Simulation summary

| crystal | space group | method | bulk modulus [GPa] |
|---|---|---|---|
| K₂Te₅ | C2/m | DFT-PBEsol | 21 |
| Ir₇Cu | Fm3̄m | DFT-PBEsol | 356 |
| HgZn₄S₄Te | R3m | PET-MAD-S 1.6+D3(BJ) (machine-learned potential) | 66 |
| Cu₄In₃GaO₈ | P3̄m1 | PET-MAD-S 1.6 (machine-learned potential) | 144 |